First-principles data

CaMgNH [I4_1md, No. 109] by PET-OMAD-S+D3(BJ) (machine-learned potential) => bulk modulus K 70 GPa
WMoTe4, sheet by Stillinger-Weber (force field) => lowest zone-center optical phonon frequency (negative if imaginary) 87.82 cm-1
CoNiSi4 [P4/mmm, No. 123] by PET-MAD-S 1.6 (machine-learned potential) => lowest zone-center optical phonon frequency (negative if imaginary) 195.5 cm-1
TiMo [Cmmm, No. 65], uniaxially strained by +1% along [010], zero transverse strain by LDA (remark: without LO-TO splitting) => highest-frequency Γ mode without LO–TO splitting 239 cm-1
ScHf2V [Pmm2, No. 25] by r2SCAN (remark: doubtful: it includes the strain energy of another functional's geometry) => formation energy per atom 0.15 eV per atom
La6ZnAlC2 [P4/mmm] by SevenNet-l3i5 (machine-learned potential) => formation energy per atom -0.21 eV per atom
NaLiNb2O6 [R3, No. 146] by PBE => hole effective mass (harmonic mean over directions) 2.889 m0
GeSiN2O [Cm, No. 8], under biaxial strain of -2.25% in the (100) plane, other dimensions fixed by PBEsol => lowest zone-center optical phonon frequency (negative if imaginary) 210.3 cm-1, mean electronic dielectric constant ε∞ 3.764, zero-frequency electronic refractive index (directional average) 1.940